* BeGaAlSbAsTe in P3m1: r2SCAN+rVV10 energy above competing phases 61 meV/atom
* Pt3Ca5(11-22) in P6_3/mcm: r2SCAN meta-GGA surface energy 0.67 J/m²
* GaSc9N9 in P4/mmm: r2SCAN meta-GGA volume 11.7 Å³ per atom
* Ru5WSc4 in P4/m: r2SCAN meta-GGA net magnetic moment 0.00 μB per atom
* Be2LaKSi2 in P-3m1, face: (0 0 1): r2SCAN meta-GGA share of the equilibrium shape on {0001} 30 %
* CsCu3O4 in Cmmm: r2SCAN meta-GGA net magnetic moment 0.00 μB per atom
* Zn3Be14Cu6Sc6(10-14) in R-3m: r2SCAN meta-GGA surface energy 1.97 J/m²
* Sc12CsTe15 in P-62m: r2SCAN+rVV10 volume 31.1 Å³ per atom
* Au7Cu in I4/mmm: r2SCAN meta-GGA shear modulus 21 GPa, Young's modulus 61 GPa
* Al3Ru2Ni in Cmmm: r2SCAN, from the Fermi surface mean plasma frequency 4.93 eV
* In5O6HCl4 in P2_1/m: r2SCAN+rVV10 net magnetic moment 0.00 μB per atom
* Sn2Cu2Ir3Zr3Sc2Sb3 in Imm2: r2SCANh net magnetic moment 0.00 μB per atom
* AuPt6IrSi4 in P-43m: r2SCAN meta-GGA formation energy -0.65 eV per atom
* HfAl2O5 in Cmcm: HSEsol volume 10.8 Å³ per atom
* Rh3InTe2S3 in Pca2_1: r2SCAN+rVV10 formation energy -0.55 eV per atom
* MgCa4Te2Se3 in Imm2: r2SCAN meta-GGA net magnetic moment 0.00 μB per atom
* Ta2Si3As in P2_1/m: r2SCAN meta-GGA density 9.20 g/cm³, energy above competing phases 37 meV/atom, cohesive energy 5.93 eV/atom, states at Fermi level 0.19 per eV per atom
* Ba4InC6H4 in P-3m1: a learned potential, on slabs that it relaxed and DFT didn't mean surface energy of the equilibrium shape, from slabs that a learned potential relaxed and DFT didn't 0.69 J/m², share of the equilibrium shape on its main form of face, from slabs that a learned potential relaxed and DFT didn't 46 %, flatness of the equilibrium shape, from slabs that a learned potential relaxed and DFT didn't 2.11, elongation of the equilibrium shape, from slabs that a learned potential relaxed and DFT didn't 1, sphericity of the equilibrium shape, from slabs that a learned potential relaxed and DFT didn't 0.85
* Sn2Sr2BaO7 in P4_2/mnm, carriers: electrons: HSE06 with spin-orbit coupling where it matters, over all directions mean electron effective mass 0.38 electron masses
* MoSn15Ge16Si31As in P1: r2SCANh formation energy 0.13 eV per atom
* Ag3As2O7(1 0 -1) in P2_1/c: r2SCAN meta-GGA work function 6.49 eV
* Be2MgS3 in Cc: HSE06 hybrid DFT theoretical least direct gap 4.38 eV
* Ga2SnO4 in Ama2: HSE06 hybrid DFT formation energy -1.71 eV per atom
* Be2Al5Si2As9 in C2221, Ga on Si's site: derived from HSE06, and from the study of a defect (r2SCAN, against HSE06's band edges) formation energy of ionised Ga at the valence-band top 0.67 eV
* PdScLu in C2/m: r2SCAN meta-GGA shear modulus 35 GPa, Young's modulus 93 GPa
* Ta2AgO6(1 0 0) in Pbcn, on: anion: r2SCAN meta-GGA adsorption energy of H on an anion -2.24 eV
* CdAgBa3S3F3(1 0 3) in Pmmn: r2SCAN meta-GGA surface energy 0.65 J/m²
* CrScMgS4(1 1 0) in Imma, slab: large: the study of adsorption in HSE06 (starting from r2SCAN's structures) adsorption energy of CO by HSE06 -0.68 eV
* BiPdTe in P213: r2SCAN meta-GGA theoretical band gap 0.00 eV [lab value: band gap 0 eV (cobaltite type, a metal, no gap)]
* CoYSi2(1 3 1) in Cmcm: r2SCAN meta-GGA (remark: on (131), with the saddle 0.30 eV below the gas) barrier to splitting gaseous NH3 in r2SCAN 0.00 eV
* Ba3O8 in P2_1/m: r2SCAN meta-GGA density 4.70 g/cm³, energy above competing phases 40 meV/atom, cohesive energy 4.30 eV/atom
* HfSrTeO6 in P312, neutral O-site vacancy (V_O): r2SCAN meta-GGA change of the net moment by a vacancy 0.00 μB